Calculated properties

HSE06 at r2SCAN's lattice run on wurtzite GaN in P63mc, Sn on Ga's site next to interstitial F, charge +1, C1 symmetry, local vibrational mode: the 2nd highest of 3, in a phonon gap (remark: its lab check passed, but had no case like this) finished: harmonic wavenumber = 476 cm-1
DFT-PBEsol run on OH-terminated amorphous InGaZnO₄ (6.9 OH nm⁻²), band of the bend of OH bonded to Ga and In (the highest in wavenumber of 3 such; one mode per cell) at the reacting site before the step O-H* + O-AlMe2* → (O)2AlMe* + CH4 (earlier: AlMe3 monomer binds at O-H and loses Me as CH4), cell area 1.2 nm² (remark: such values missed their lab check in r2SCAN+rVV10; one small patch, and a learned potential made the glass) finished: harmonic wavenumber = 1040 cm-1
rev-vdW-DF2 run on α-cristobalite SiO₂(101) surface with 4.9 single silanol groups per nm², band of the torsion of OH bonded to Si (mixed with the motion of the slab's own bonds; the highest in wavenumber of 3 such; one mode per cell) at the reacting site after the step Si-O-H* + HfCl4 → Si-O-HfCl3* + HCl (earlier: SiCl4 binds at O-H and loses Cl as HCl, then H2O replaces the grafted group's Cl with OH, releasing HCl (three times)), cell area 1.6 nm² (remark: such values missed their lab check in r2SCAN+rVV10; the product may have lower forms; less sure, as it couples to atoms that were held) finished: harmonic wavenumber = 767 cm-1
DFT-PBEsol run on clean Co(0001), band of the Mo-O stretch of O bonded to two Co and Mo (one mode per cell) at the reacting site after the step MoO2Cl2 → MoO2Cl* + Cl*, cell area 0.8 nm² (remark: such values missed their lab check in r2SCAN+rVV10; the product may have lower forms) finished: harmonic wavenumber = 647 cm-1
r2SCAN+rVV10 run on hydroxyl-covered (0001) face of alpha-Al₂O₃ with 15.3 bridged OH groups/nm², band of the Si-O stretch of O bonded to two Al and Si (one mode per cell) at the reacting site before the step O-H* + O-SiMe2(NMe2)* → (O)2SiMe2* + HNMe2 (earlier: SiMe2(NMe2)2 binds at O-H and loses NMe2 as HNMe2), cell area 1.4 nm² (remark: such values missed their lab check in r2SCAN+rVV10) finished: harmonic wavenumber = 920 cm-1, harmonic wavenumber with D in place of H = 906 cm-1
PBEsol at r2SCAN's lattice run on wurtzite aluminum nitride, C_N–C_N pair, charge +4, Cs symmetry, local vibrational mode: the only one, mainly a stretch of C-C finished: harmonic wavenumber = 1743 cm-1
RPBE at r2SCAN's lattice run on bixbyite yttrium oxide, N_O–Va_O pair, charge -1, C1 symmetry, local vibrational mode: the only one (remark: its lab check passed, but had no case like this; may lie within the host's longitudinal optical band) finished: harmonic wavenumber = 620 cm-1
r2SCAN+rVV10 run on clean Ru(0001), band of the in-plane vibration of H bonded to three Ru (the higher in wavenumber of 2 such; 6 modes per cell) at the reacting site after the step SiH2* → SiH* + H* (earlier: SiH4 dissociates at its bond to H, then the fragment gives H to the face), cell area 1.0 nm² (remark: such values missed their lab check in r2SCAN+rVV10; one H had left the Si atom beforehand, which the equation doesn't show; the product may have lower forms) finished: harmonic wavenumber (intensity-weighted mean) = 829 cm-1, harmonic wavenumber with D in place of H = 587 cm-1
r2SCAN+rVV10 run on silicon (100)-(2×1) surface with one NH₂ group and one hydrogen atom per dimer and the groups lined up on one side of the row, band of the Si-N stretch of NH bonded to Mo and Si (mixed with the Mo-N stretch of NH bonded to Mo and Si; the lower in wavenumber of 2 such; one mode per cell) at the reacting site after the step N-H* + MoO2Cl2 → N-MoO2Cl* + HCl, cell area 1.2 nm² (remark: the product may have lower forms) finished: harmonic wavenumber = 589 cm-1, harmonic wavenumber with D in place of H = 584 cm-1
DFT-PBEsol run on clean Cu(111), band of the antisymmetric deformation of CH3 bonded to N (the lower in wavenumber of 2 such; one mode per cell) at the reacting site after the step SiMe3(NMe2) → SiMe3* + NMe2*, cell area 0.9 nm² (remark: such values missed their lab check in r2SCAN+rVV10; the product may have lower forms) finished: harmonic wavenumber = 1330 cm-1
r2SCAN+rVV10 run on Si₀.₅Ge₀.₅(100), with OH on each dimer's Si and H on its Ge, on alternate sides of the row, band of the symmetric Hf-Cl stretch of Cl bonded to Hf (one mode per cell) at the reacting site after the step O-H* + HfCl4 → O-HfCl3* + HCl, cell area 1.2 nm² (remark: one random arrangement of the alloy; the product may have lower forms) finished: harmonic wavenumber = 368 cm-1, harmonic wavenumber with D in place of H = 365 cm-1
RPBE run on 2H-tungsten diselenide, N_Se–Va_Se pair, 2H polytype, at the measured lattice, charge -1, C1 symmetry, local vibrational mode: the highest of 4 (remark: the ground state's spin is unsure) finished: harmonic wavenumber = 584 cm-1